formula; space group; system; method; remark; result
Ca3InN3; P6_3/m, hexagonal; (0001) face, d_slab = 12.5 Å; HSE; -; surface energy per unit area 0.56 J/m²
MnFe9Co2; P4/mmm; Mo substituting for Fe (site 4 of 4), 1 in 18; r2SCAN-L; doubtful; "density of states N(E) averaged over approximately E_F ± 0.4 eV 0.686 states/eV per atom; spin polarization near the Fermi level 12.33 %; total magnetic moment per cell 49.58 Bohr magnetons; maximum local spin moment 2.628 Bohr magnetons"
ZrVAg; P4/nmm; (100) surface, 10.7 Å film; r²SCAN; -; density of states N(E) averaged over approximately E_F ± 0.2 eV 1.009 states/eV per atom
PdNi; -; (11-20) film, about 8 Å thick, with Pt for the outermost Pd; r²SCAN; -; "density of states N(E) averaged over approximately E_F ± 0.2 eV 0.854 states/eV per atom; spin polarization near the Fermi level -63.26 %; maximum local spin moment 1.170 Bohr magnetons"